Calculated properties

Calculations on a vacant O site near the amorphous HfO2/monolayer WSe2 interface (layer: amorphous HfO2, distance from interface 2: 2.0 Å, bonded atoms: 3 Hf) with HISS (remark: one site in one model; one charge is only metastable; the defect moves or rebonds away from this site; the same calculation in HSE06 missed its lab check) yield an E_t − E_V (+1/0, ML WSe2) of -0.28 eV.